Computed values

## AsOF (space group P2₁/c), substitutional Mg on the As site (Mg_As), 1 out of 8
HSE06+D3 results
mean distance from the doped site to its 3 nearest neighbours: 2.002 Å
change in volume per atom: -9.831 %

## α-phosphorus(V) nitride (space group C2/c), substitutional Se on the N site (Se_N) (site 3 of 3), 1 out of 30
HSE06 results
mean distance from the doped site to its 3 nearest neighbours: 2.382 Å
change in volume per atom: 0.467 %

## β-SeO2 (space group Pmc21), Cu substituting for Se (site 1 of 2), 1 in 16
r2SCAN+D3(BJ) results
mean distance from the doped site to its 3 nearest neighbours: 1.921 Å
change in volume per atom: -0.031 %

## epsilon-gallium monoselenide, substitutional C on the Se site (C_Se) (site 1 of 2), 1 out of 16
r2SCAN+D3(BJ) results
remark: doubtful
mean distance from the doped site to its 3 nearest neighbours: 1.962 Å

## rhombohedral barium bismuth oxide, substitutional Zr on the Ba site (Zr_Ba), 1 out of 8
r2SCAN results
mean distance from the doped site to its 3 nearest neighbours: 2.039 Å
change in volume per atom: 0.462 %

## Nb₂SrBa₃O₉ (space group P-3m1), substitutional Mg on the Nb site (Mg_Nb), 1 out of 4
HSE06 results
remark: doubtful: a label or description may not fit the structure that was computed
mean distance from the doped site to its 3 nearest neighbours: 2.028 Å

## In₇Te₁₀ (space group R32), substitutional Mg on the Te site (Mg_Te) (site 5 of 5), 1 out of 20
r2SCAN results
remark: doubtful: a label or description may not fit the structure that was computed
mean distance from the doped site to its 3 nearest neighbours: 2.864 Å
change in volume per atom: -3.474 %

## SrSnO₃ (strontium tin oxide) (space group P2₁/m), substitutional H on the O site (H_O) (site 2 of 3), 1 out of 18
HSE06 results
remark: doubtful: a label or description may not fit the structure that was computed
mean distance from the doped site to its 3 nearest neighbours: 2.178 Å

## Ru4Cu3O12 (space group Im-3), P substituting for O, 1 in 24
r2SCAN results
remark: doubtful: a label or description may not fit the structure that was computed
mean distance from the doped site to its 3 nearest neighbours: 1.981 Å

## CrInS₃, substitutional P on the S site (P_S) (next to 1 Cr and 2 In) in a sheet, 1 out of 12
r2SCAN results
mean distance from the doped site to its 3 nearest neighbours: 2.454 Å

## O1-nickel(IV) oxide (space group P-3m1), substitutional As on the O site (As_O), 1 out of 18
r2SCAN+D3(BJ) results
remark: doubtful: two programs disagree under rev-vdW-DF2
mean distance from the doped site to its 3 nearest neighbours: 1.840 Å

## BaSbAs (space group P3m1), substitutional Al on the As site (Al_As), 1 out of 9
r2SCAN results
remark: doubtful: the cells may differ in a second way, such as a distortion that only some of them made, so their differences needn't come from the stated change
mean distance from the doped site to its 3 nearest neighbours: 2.665 Å
change in volume per atom: -0.052 %